Simulation summary

Calculations on the ($\mathrm{Cr_{i}}$–$\mathrm{Zn_{Si}}$) defect complex in Si (silicon) (charge -1, spin 5/2, about C3v symmetry, nucleus: Si with 4 Si at 2.36 Å, 4.59 Å from the atom with the most spin, mean of 3 alike) with PBEsol on HSE06 geometries yield a Voronoi atomic spin population ρ of 0.013 electrons.
Calculations on the ($\mathrm{Ta_{Hf}}$–$\mathrm{Al_{Hf}}$) defect complex in ferroelectric orthorhombic hafnium oxide (charge -1, spin 1/2, about C1 symmetry, nucleus: Hf with 7 O at 2.02 to 2.28 Å, 3.42 Å from the atom with the most spin) with PBEsol on HSE06 geometries (remark: the electron may be partly the host's own) yield a Voronoi atomic spin population ρ of 0.015 electrons.
With r2SCAN on HSE06 geometries, we obtain for Mg on Si's site next to N on C's site in 4H-SiC (P63mc) (4H polytype, charge +1, spin 1, on the hexagonal site of C and the quasi-cubic site of Si, about Cs symmetry, nucleus: C with 3 Si at 1.85 to 1.86 Å and 1 Mg at 2.14 Å, 3.4 Å from the atom with the most spin) a Voronoi atomic spin population ρ of 0.308 electrons.
Calculations on the ($\mathrm{Ti_{Hf}}$–$\mathrm{Sc_{Hf}}$) defect complex in ordered Hf$_{0.5}$Zr$_{0.5}$O$_2$ (Pc, No. 7) (polar orthorhombic phase, Hf and Zr in alternate (001) planes, charge 0, spin 1/2, about C1 symmetry, nucleus: Ti with 7 O at 1.86 to 2.34 Å, part of the defect, 2.16 Å from the atom with the most spin) with DD-PBE0 on HSE06 geometries (remark: a lower, rearranged state exists) yield a Voronoi atomic spin population ρ of -0.031 electrons.
Calculations on the ($\mathrm{H_{i}}$–$\mathrm{V_{Y}}$) defect complex in C-type yttrium oxide (charge -1, spin 1/2, on the Y site with 6 O at a mean 2.28 Å, about C1 symmetry, nucleus: Y with 6 O at 2.12 to 2.39 Å, 2.39 Å from the atom with the most spin) with PBEsol on HSE06 geometries (remark: this charge is never the stable one) yield a Voronoi atomic spin population ρ of -0.007 electrons.
Calculations on Si on Al's site next to a vacancy of N in wurtzite AlN (P63mc) (charge -1, spin 1/2, about Cs symmetry, nucleus: Si with 3 N at 1.83 to 1.87 Å, part of the defect, 2.78 Å from the atom with the most spin) with PBEsol on HSE06 geometries yield a Voronoi atomic spin population ρ of 0.081 electrons.
Calculations on the $\mathrm{Ir_{Al}}$ defect in α-alumina (R$\bar{3}$c, No. 167) (charge -3, spin 1/2, about C1 symmetry, nucleus: Ir with 3 O at 1.98 to 2.25 Å, part of the defect and with the most spin) with r2SCAN on HSE06 geometries (remark: this charge is never the stable one) yield a Voronoi atomic spin population ρ of 0.680 electrons.
Calculations on W on Zr's site in monoclinic ZrO2 (P21/c) (charge 0, spin 1, about C1 symmetry, nucleus: W with 7 O at 2.02 to 2.20 Å, part of the defect and with the most spin) with DD-PBE0 on HSE06 geometries yield a Voronoi atomic spin population ρ of 1.491 electrons.